DFT results

* molybdenum trioxide (P1, No. 1), neutral vacant oxygen site (Va_O) (site 12 of 12), periodic cell with 32 atoms: PBEsol (remark: doubtful: the result may have an error that comes from the set-up or the analysis) mean outward shift of the defect site's first shell of neighbours 0.483 Å